First-principles data

## LiCN4H2O, B substituting for C in a sheet, 1 in 4
DFT-PBEsol results
remark: doubtful
VBM depth below vacuum: 5.12 eV

## BaBi<sub>2</sub>O<sub>4</sub> (barium bismuth oxide) (R-3m), atomically thin sheet, 3 layers
PBEsol+D3(BJ) results
VBM depth below vacuum: 4.58 eV

## Hf2TiSiC4 (P3m1), (11-20) surface, 8.5 Å film
optB88-vdW results
VBM depth below vacuum: 3.52 eV

## Mg<sub>2</sub>CdZnSe<sub>4</sub> (magnesium cadmium zinc selenide) (Cm), (010) slab, 4.2 Å film
DFT-HSE06 results
VBM depth below vacuum: 6.77 eV

## CdHg4SSe4 (I-4m2), (100) surface, 6.4 Å film
DFT-HSE06 results
VBM depth below vacuum: 5.88 eV

## CsLiMgS<sub>2</sub> (cesium lithium magnesium sulfide) (I-4m2), (100) slab, 4.2 Å film
DFT-HSE06 results
VBM depth below vacuum: 5.21 eV

## Cu<sub>2</sub>SiSeTe<sub>2</sub> (010) surface (Cmc2<sub>1</sub>), 10.5 Å film
DFT-r2SCAN results
VBM depth below vacuum: 4.90 eV

## MgCu<sub>2</sub>Se<sub>2</sub> (magnesium copper selenide), (11-20) thin film, about 8 Å thick (on the ordered crystal's own axes), with Te for the outermost Se
DFT (LDA) results
VBM depth below vacuum: 4.60 eV

## Ba<sub>2</sub>AgSbO<sub>6</sub> (100) surface (I4/m), 5.6 Å film
DFT-PBEsol results
VBM depth below vacuum: 5.28 eV

## CaBi<sub>2</sub>O<sub>4</sub> (calcium bismuth oxide) (Fdd2), (010) slab, 6.0 Å film
DFT-HSE06 results
VBM depth below vacuum: 5.97 eV

## SnZrO3 (R-3), sheet, 3 layers
DFT (LDA) results
VBM depth below vacuum: 5.09 eV

## RbAg<sub>3</sub>Te<sub>2</sub> (rubidium silver telluride) (C2/m), (110) slab, 8.7 Å film
DFT-PBEsol results
VBM depth below vacuum: 3.84 eV

## Mg2RuH6 (Fm-3m), (111) surface, 3.8 Å film
BLYP results
VBM depth below vacuum: 4.98 eV

## RuTlF6 (R-3m), (11-20) surface, 7.7 Å film
DFT-HSE06 results
VBM depth below vacuum: 9.51 eV

## LiLaGe2 (Pnma), (001) surface, 5.4 Å film
DFT-PBEsol results
VBM depth below vacuum: 3.38 eV

## Al3AsSb2 (I-4m2), (100) surface, 8.5 Å film
DFT-r2SCAN results
VBM depth below vacuum: 5.13 eV

## SrPdF<sub>6</sub> (strontium palladium fluoride) (R-3m), (11-20) slab, 7.3 Å film
DFT-r2SCAN results
VBM depth below vacuum: 9.01 eV

## Ba4PI5 (C2/m), (010) surface, 9.7 Å film
DFT-HSE06 results
VBM depth below vacuum: 4.36 eV

## KSmPdO<sub>3</sub> (potassium samarium palladium oxide) (C2/m), (100) slab, 6.3 Å film
HSE12 results
VBM depth below vacuum: 4.36 eV

## SrLaAgSTe<sub>2</sub> (010) surface (Cmcm), 14.4 Å film
HISS results
VBM depth below vacuum: 4.38 eV

## Ca3STe2 (P-3m1), (11-20) surface, 6.4 Å film
DFT-PBEsol results
VBM depth below vacuum: 4.04 eV

## Ga2O3 (Pbcn), (100) surface, 14.7 Å film
DFT-PBEsol results
remark: doubtful: the cell isn't fully relaxed
VBM depth below vacuum: 6.66 eV

## RhSbO<sub>4</sub> (010) surface (P2<sub>1</sub>/c), 4.6 Å film
MS-PBEl results
VBM depth below vacuum: 7.28 eV

## RbTlZn2Sb2 (P-3m1), (11-20) surface, 6.8 Å film
DFT (LDA) results
VBM depth below vacuum: 3.92 eV

## In<sub>4</sub>AlAs<sub>2</sub>Sb<sub>3</sub> (100) surface (Imm2), 6.6 Å film
DFT-HSE06 results
VBM depth below vacuum: 4.97 eV

## Cs<sub>2</sub>TiBr<sub>5</sub>I (100) surface (I4mm), 7.7 Å film
DFT (LDA) results
VBM depth below vacuum: 6.34 eV

## K4ZnSb2 (R-3m), (11-20) surface, 8.9 Å film
r2SCAN+rVV10 results
VBM depth below vacuum: 3.13 eV

## Ga<sub>5</sub>NP<sub>3</sub>As (11-20) surface (R3m), 7.5 Å film
DFT-r2SCAN results
VBM depth below vacuum: 5.53 eV

## BaCdBiF (barium cadmium bismuth fluoride) (P4/nmm), (100) slab, 6.9 Å film
GAM results
VBM depth below vacuum: 2.80 eV

## Mg2Cd3Te5 (C2), (100) surface, 10.2 Å film
DFT-PBEsol results
VBM depth below vacuum: 5.24 eV

## Be<sub>3</sub>ZnO<sub>4</sub> (beryllium zinc oxide) (I-42m), (100) slab, 10.0 Å film
HISS results
VBM depth below vacuum: 8.20 eV

## GeTe<sub>2</sub> (110) surface (I-42d), 8.2 Å film
HSEsol+SOC results
VBM depth below vacuum: 4.62 eV